Simulation summary

formula; case; theory; remark; result
Co at the coincidence interface of Ir(111) with Ti-terminated TiN(111); substituting on the most open Ir site, one solute atom per 1.02 nm², matched at 16:13 surface cells, rotated by 13.9°, TiN strained by 0.8% and 0.8%; r2SCAN meta-GGA; "not checked against measurements; an idealized interface, with no sites tried inside the TiN"; dopant or impurity segregation energy, bulk Ir substitutional site as zero (negative if trapped) 0.36 eV
Cl-doped Ir Σ5 (210)[001] symmetric tilt grain boundary (fcc); one impurity atom per 0.83 nm²; DFT (PBEsol); the same calculation in r2SCAN missed its lab check; minimum segregation energy over all sites, relative to a substitutional site in bulk Ir (negative if bound) -1.78 eV
S at the Ir/SiO2 coincidence phase boundary, (111) plane of Ir against the O-terminated (0001) plane of α-quartz SiO2; solute coverage 1 atom per 0.83 nm², 13:4 coincidence cell, 13.9° rotation, SiO2 strained -0.4% and -0.4%; DFT (PBEsol); "not checked against measurements; an idealized interface, with no sites tried inside the SiO2; the partner has distorted"; minimum segregation energy over all sites, relative to a substitutional site in bulk Ir (negative if bound) -2.77 eV